According to r2SCAN+rVV10 on rev-vdW-DF2 geometries, an ordered monolayer of the carboxylic acid C5H10O2 (R-COOH → RCOO* + ½ H2, R = butyl) on bare (111)-oriented aluminum surface (molecular coverage 3.63 nm⁻², 1 per periodic cell) (remark: not checked against measurements; a thicker slab binds a little more weakly) has a grafting energy per molecule from the vapour onto the ungrafted surface (favourable when negative) of -2.06 eV.
According to optB88-vdW on rev-vdW-DF2 geometries, an ordered monolayer of the aminosilane C16H37NSi (O-H* + R-SiMe2(NMe2) → O-SiMe2R* + HNMe2, R = dodecyl) on hydroxylated monoclinic HfO2(001) at a bridging-OH density of 7.6 nm⁻² (molecular coverage 2.53 nm⁻², 2 per periodic cell) (remark: not checked against measurements) has a grafting energy per molecule from the vapour onto the ungrafted surface (favourable when negative) of -2.07 eV.
At the r2SCAN+rVV10 on rev-vdW-DF2 geometries level, an ordered monolayer of the sulfonic acid C10H5F17O3S (R-SO3H → RSO3* + ½ H2, R = 1H,1H,2H,2H-perfluorodecyl) on bare (111)-oriented silver surface (molecular coverage 3.47 nm⁻², 1 per periodic cell) (remark: not checked against measurements) shows a grafting energy per molecule from the vapour onto the ungrafted surface (favourable when negative) of -2.08 eV and a substrate work function before coating of 4.56 eV.
According to rev-vdW-DF2, an ordered monolayer of the thiol C7H8S (R-SH → RS* + ½ H2, R = benzyl) on bare (110)-oriented molybdenum surface (molecular coverage 3.58 nm⁻², 1 per periodic cell) (remark: not checked against measurements) has a grafting energy per molecule from the vapour onto the ungrafted surface (favourable when negative) of -2.95 eV, an area-normalised energy of reaction between the uncoated substrate and the vapour (negative when exothermic) of -10.6 eV/nm² and a substrate work function before coating of 4.84 eV.
According to optB88-vdW on rev-vdW-DF2 geometries, an ordered monolayer of the alkyne C6H10 (Si-H* + R-C≡CH → Si-CH=CHR*, R = butyl) on H-passivated Si(110) surface with one H per top-layer Si (molecular coverage 3.19 nm⁻², 2 per periodic cell) (remark: not checked against measurements) has a grafting energy per molecule from the vapour onto the ungrafted surface (favourable when negative) of -2.42 eV.
According to optB88-vdW on rev-vdW-DF2 geometries, an ordered monolayer of the amine C8H19N (R-NH2 → RNH2*, R = octyl) on bare TiC(100) (4.29 molecules per nm², 2 per cell) (remark: not checked against measurements) has a grafting energy per molecule from the vapour onto the ungrafted surface (favourable when negative) of -1.73 eV.
According to rev-vdW-DF2, an ordered monolayer of the carboxylic acid C12H22O2 (R-COOH → RCOO* + ½ H2, R = undec-10-enyl) on bare (0001)-oriented ruthenium surface (molecular coverage 4.54 nm⁻², 2 per periodic cell) (remark: not checked against measurements) has a grafting energy per molecule from the vapour onto the ungrafted surface (favourable when negative) of -2.15 eV, an area-normalised energy of reaction between the uncoated substrate and the vapour (negative when exothermic) of -9.8 eV/nm² and a substrate work function before coating of 5.34 eV.
According to optB88-vdW on rev-vdW-DF2 geometries, an ordered monolayer of the alcohol C4H10O (R-OH → RO* + H*, R = butyl, H* on a surface anion) on bare β-Ga2O3(010) (molecular coverage 1.46 nm⁻², 1 per periodic cell) (remark: not checked against measurements; the uncoated surface has a lower, rebuilt form; includes a rearrangement of the surface) has a grafting energy per molecule from the vapour onto the ungrafted surface (favourable when negative) of -2.93 eV.
According to rev-vdW-DF2, an ordered monolayer of the carboxylic acid C13H26O2 (R-COOH → RCOO* + ½ H2, R = dodecyl) on bare (110)-oriented tantalum surface (molecular coverage 5.21 nm⁻², 2 per periodic cell) (remark: not checked against measurements; a carboxylate has bent over, and binds through its carbon too) has a grafting energy per molecule from the vapour onto the ungrafted surface (favourable when negative) of -4.06 eV and an area-normalised energy of reaction between the uncoated substrate and the vapour (negative when exothermic) of -21.2 eV/nm².
At the BEEF-vdW on rev-vdW-DF2 geometries level, an ordered monolayer of the phosphonic acid C11H23O3P (R-PO(OH)2 → RPO3H* + ½ H2, R = undec-10-enyl) on bare (111)-oriented iridium surface (molecular coverage 5.24 nm⁻², 1 per periodic cell) (remark: not checked against measurements; a thicker slab probably binds a little more strongly) shows a grafting energy per molecule from the vapour onto the ungrafted surface (favourable when negative) of -1.25 eV.
According to r2SCAN+rVV10 on rev-vdW-DF2 geometries, an ordered monolayer of the aminosilane C12H29NSi (O-H* + R-SiMe2(NMe2) → O-SiMe2R* + HNMe2, R = octyl) on 4H-SiC(0001), with one OH on each top Si atom (molecular coverage 2.04 nm⁻², 1 per periodic cell) (remark: not checked against measurements; on the hexagonally stacked one of this polytype's two terraces) has a grafting energy per molecule from the vapour onto the ungrafted surface (favourable when negative) of -0.87 eV.
At the rev-vdW-DF2 level, an ordered monolayer of the amine C18H39N (R-NH2 → RNH2*, R = octadecyl) on bare WC(0001), ending in W (molecular coverage 4.55 nm⁻², 1 per periodic cell) (remark: not checked against measurements) shows a grafting energy per molecule from the vapour onto the ungrafted surface (favourable when negative) of -2.58 eV, an area-normalised energy of reaction between the uncoated substrate and the vapour (negative when exothermic) of -11.8 eV/nm² and a substrate work function before coating of 5.14 eV.
At the r2SCAN+rVV10 on rev-vdW-DF2 geometries level, an ordered monolayer of the thiol C6H6S (R-SH → RS* + H*, R = phenyl, H* on a surface anion) on clean (110) facet of RuO2 (molecular coverage 5.1 nm⁻², 2 per periodic cell) (remark: not checked against measurements; r2SCAN+rVV10's magnetism here may be an artefact; without spin, though the layer may be magnetic) shows a grafting energy per molecule from the vapour onto the ungrafted surface (favourable when negative) of -2.18 eV.
According to rev-vdW-DF2, an ordered monolayer of the phosphonic acid C10H6F17O3P (R-PO(OH)2 → RPO3H* + ½ H2, R = 1H,1H,2H,2H-perfluorodecyl) on bare NiAl(110) (3.46 molecules per nm², 2 per cell) (remark: not checked against measurements) has a grafting energy per molecule from the vapour onto the ungrafted surface (favourable when negative) of -2.86 eV, an area-normalised energy of reaction between the uncoated substrate and the vapour (negative when exothermic) of -9.9 eV/nm² and a substrate work function before coating of 4.92 eV.
According to r2SCAN+rVV10 on rev-vdW-DF2 geometries, an ordered monolayer of the silanetriol C11H24O3Si (O-H* + R-Si(OH)3 → O-Si(OH)2R* + H2O, R = undec-10-enyl) on β-Si3N4(0001) with surface densities of 6.0 nm⁻² for OH and 6.0 nm⁻² for NH (molecular coverage 4 nm⁻², 2 per periodic cell) (remark: not checked against measurements; the silanes aren't cross-linked; the uncoated surface has a lower, rebuilt form) has a grafting energy per molecule from the vapour onto the ungrafted surface (favourable when negative) of -1.08 eV.
According to r2SCAN+rVV10 on rev-vdW-DF2 geometries, an ordered monolayer of the carboxylic acid C12H25NO2 (R-COOH → RCOO* + H*, R = 11-aminoundecyl, H* on a surface anion) on clean (10-10) facet of GaN (molecular coverage 3.04 nm⁻², 1 per periodic cell) (remark: not checked against measurements) has a grafting energy per molecule from the vapour onto the ungrafted surface (favourable when negative) of -4.62 eV.